DFT results

Sr2Ag3 (Cmcm, #63)
functional: r2SCAN
reflectance at 450 nm: 63 %
reflectance at 550 nm: 64 %
reflectance at 633 nm: 62 %
reflectance at 650 nm: 62 %

YBC (C2/m)
functional: r2SCAN
reflectance at 450 nm: 27 %
reflectance at 550 nm: 31 %
reflectance at 633 nm: 42 %
reflectance at 650 nm: 43 %

Fe3Rh (P4/mmm, #123)
functional: r2SCAN
reflectance at 450 nm: 57 %
reflectance at 550 nm: 57 %
reflectance at 633 nm: 54 %
reflectance at 650 nm: 54 %

LaCuPb (P63/mmc, #194)
functional: r2SCAN
reflectance at 450 nm: 42 %
reflectance at 550 nm: 45 %
reflectance at 633 nm: 45 %
reflectance at 650 nm: 47 %